DFT results

With r2SCAN+rVV10, we obtain for BeCd3S2Se2 (R3m) (-0.5% biaxial strain in the (10-10) plane) an energy relative to the unstrained cell of 0.340 meV/atom and a mean in-plane stress, positive in tension of -0.458 GPa. With r²SCAN, we obtain for YSc<sub>2</sub>GaN<sub>4</sub> (Cmmm, no. 65) (-1.6% biaxial strain in the (001) plane) a longest distance from Ga to its first shell of neighbours of 2.249 Å and a strain normal to the (001) plane of 0.948 %. Calculations on Cs<sub>2</sub>RbTlF<sub>4</sub> (P2/m, no. 10) with PBEsol+D3(BJ) yield a formation energy of -2.45 eV/atom. With r2SCANh, we obtain for Mn<sub>2</sub>RuC<sub>6</sub>N<sub>6</sub> (P-31m, no. 162) (remark: not the ground state) a largest spin moment on one atom of 4.547 μB. Calculations on Ga<sub>4</sub>Al<sub>3</sub>P<sub>3</sub>Sb<sub>4</sub> (R3m, no. 160) with HSE yield a calculated smallest direct gap of 0.188 eV. With SOGGA, we obtain for Mg<sub>7</sub>Ga (Fm-3m, no. 225) a formation energy of -0.02 eV/atom. Calculations on Pt2Au3 (R-3m) (+2% biaxial strain in the (0001) plane, other dimensions held) with MACE-MPA-0 (machine-learned potential) yield an energy relative to the unstrained cell of 15.94 meV/atom and a mean in-plane stress, positive in tension of 7.021 GPa. With optPBE-vdW, we obtain for TiRuNiZn (Pmmm) (on the lattice of ScRuNiZn) (remark: doubtful) a density of states within about 0.2 eV of the Fermi level of 0.302 states/eV per atom. With GGA-PBEsol, we obtain for IrPt3 (P4/mmm) a volume of 14.8 Å³/atom. With SOGGA, we obtain for SrCu<sub>2</sub>SiS<sub>4</sub> (I-42m, no. 121) a hole mass (harmonic mean over directions) of 0.698 m_e. With MACE-MPA-0 (machine-learned potential), we obtain for CaLaAuZn (F-43m, no. 216) a longitudinal speed of sound in a polycrystal of 3.271 km/s, a transverse speed of sound in a polycrystal of 1.734 km/s and an elastic Debye temperature of 195.5 K. Calculations on YTi<sub>3</sub> (Cmcm, no. 63) with r²SCAN yield an electron-phonon coupling constant λ of 0.529 and an electrons' mean free path at 300 K of 2.423 nm. Calculations on CrVO4-type indium orthophosphate with HSE yield a calculated smallest direct gap of 4.771 eV. With HSE, we obtain for GeRu<sub>2</sub>O<sub>6</sub> (P-31m, no. 162) (remark: doubtful) a formation energy of -1.09 eV/atom. Calculations on In<sub>3</sub>SbSe<sub>2</sub> (I4/mmm, no. 139) with MACE-MPA-0 (machine-learned potential) yield a shear modulus (Hill average) of 20.37 GPa, a Young's modulus (Hill average) of 52.32 GPa, an elastic constant C11 of 63.00 GPa, an elastic constant C12 of 37.61 GPa, an elastic constant C13 of 17.93 GPa and an elastic constant C33 of 91.55 GPa. With GGA-PBEsol, we obtain for LiAlSnS<sub>4</sub> (I-4, no. 82) (remark: doubtful) a hole mass (harmonic mean over directions) of 1.599 m_e. With r²SCAN, we obtain for Hg<sub>4</sub>CdSe<sub>2</sub>Te<sub>3</sub> (Imm2, no. 44) (on the lattice of Hg4ZnSe2Te3) (remark: without LO-TO splitting) a highest zone-center phonon of 184 cm-1. With LDA, we obtain for Ga<sub>2</sub>Al<sub>3</sub>As<sub>5</sub> (Cm, no. 8) (-1.6% uniaxial strain along [100]) a volume of 22.1 Å³/atom. Calculations on Pb<sub>4</sub>SeTe<sub>3</sub> (P4/mmm, no. 123) (-1.5% biaxial strain in the (110) plane) with HSE yield a lattice constant a of 4.523 Å, a lattice constant c of 12.69 Å, a density of 8.256 g/cm³, a mean distance to the nearest neighbour of 3.130 Å, a shortest distance from Pb to its first shell of neighbours of 3.070 Å and a longest distance from Pb to its first shell of neighbours of 3.275 Å. With TM, we obtain for Nb<sub>2</sub>MoPt (Fm-3m, no. 225) a density of states within about 0.2 eV of the Fermi level of 1.243 states/eV per atom and a mean Fermi velocity of 3.234 10⁵ m/s. Calculations on ScZrNi4Ga2 (P-6m2) with GGA-PBEsol yield a resistivity at 300 K of 26.9 μΩ cm. Calculations on CuInSnTe4 (I-4) with HLE17 (remark: doubtful) yield an electron effective mass of 0.17 m_e. With r²SCAN, we obtain for Al<sub>6</sub>NP<sub>4</sub>As (P3m1, no. 156) a density of 2.709 g/cm³, a mean distance to the nearest neighbour of 2.259 Å, a lattice constant a of 3.779 Å, a lattice constant c of 18.57 Å and a mean distance from the Al site to its first shell of neighbours of 2.316 Å. Calculations on Ba<sub>4</sub>SeTe<sub>3</sub> (Pmmm, no. 47) (at 6 GPa) with HISS+SOC yield a calculated smallest direct gap of 1.985 eV. With GGA-PBEsol, we obtain for Rb<sub>3</sub>YI<sub>6</sub> (R-3, no. 148) a formation energy of -1.65 eV/atom. Calculations on CaCuAs (P6<sub>3</sub>/mmc, no. 194) with HSE (remark: doubtful) yield a calculated smallest direct gap of 1.370 eV. Calculations on Nb3Mn2Fe (P4/mmm) with MACE-MPA-0 (machine-learned potential) yield a shear modulus (Hill average) of 74.21 GPa, a Young's modulus (Hill average) of 199.2 GPa, an elastic constant C11 of 339.2 GPa, an elastic constant C12 of 156.2 GPa, an elastic constant C13 of 147.5 GPa and an elastic constant C33 of 311.4 GPa. Calculations on Ni2AuSn2 (P3m1) (at 6 GPa) with HSE yield a volume of 16.1 Å³/atom. Calculations on Cd<sub>2</sub>Mn<sub>2</sub>SeTe<sub>3</sub> (P3m1, no. 156) (on the lattice of Cd2Zn2SeTe3) with r²SCAN yield a lowest optical phonon at the zone centre (negative if imaginary) of 21.82 cm⁻¹. Calculations on LaAuSb (P3m1, no. 156) with HSE yield a bulk modulus of 74 GPa. Calculations on Ru<sub>2</sub>AlSi<sub>2</sub> (P-3m1, no. 164) with GGA-PBEsol (remark: doubtful: the cell is unstable against strain in DFT) yield an elastic constant C11 of 291.7 GPa, an elastic constant C12 of 130.5 GPa, an elastic constant C13 of 136.2 GPa, an elastic constant C33 of 392.9 GPa and an elastic constant C44 of -19.40 GPa. With GGA-PBEsol, we obtain for Ca<sub>2</sub>RuNi<sub>2</sub> (Immm, no. 71) a density of states within about 0.2 eV of the Fermi level of 0.943 states/eV per atom, a shear modulus (Hill average) of 41.18 GPa, a Young's modulus (Hill average) of 106.3 GPa, a Drude plasma energy (mean over directions) of 3.396 eV, a resistivity times mean free path, ρλ (mean over directions) of 16.81 10⁻¹⁶ Ω m² and a Poisson's ratio (Hill average) of 0.291.